## MgZr4N5 in I4/m
PBEsol results
remark: without LO-TO splitting
highest phonon wavenumber at q = 0 (without LO–TO splitting): 546 cm-1

## Ba₂ZnB₂O₆ in R3̄m
WC results
remark: without LO-TO splitting
highest phonon wavenumber at q = 0 (without LO–TO splitting): 1197 cm-1

## ordered Mg₀.₄Zn₀.₆Se₀.₆Te₀.₄ in Cm
PET-OMAD-S+D3(BJ) (machine-learned potential) results
remark: without LO-TO splitting
highest phonon wavenumber at q = 0 (without LO–TO splitting): 315 cm-1

## NaSnH in P2₁/m
BEEF-vdW results
remark: without LO-TO splitting
highest phonon wavenumber at q = 0 (without LO–TO splitting): 1341 cm-1

## W3Co3Pt2 in Pmm2
EAM (force field) results
remark: without LO-TO splitting
highest phonon wavenumber at q = 0 (without LO–TO splitting): 336 cm-1

## Co4Pt3 in I4/mmm
EAM (force field) results
remark: without LO-TO splitting
highest phonon wavenumber at q = 0 (without LO–TO splitting): 277 cm-1

## Ti2RhAl3 in Cmmm
MACE-MPA-0 (machine-learned potential) results
remark: without LO-TO splitting
highest phonon wavenumber at q = 0 (without LO–TO splitting): 315 cm-1

## rock-salt YTe in Fm-3m
SOGGA11 results
remark: without LO-TO splitting
highest phonon wavenumber at q = 0 (without LO–TO splitting): 171 cm-1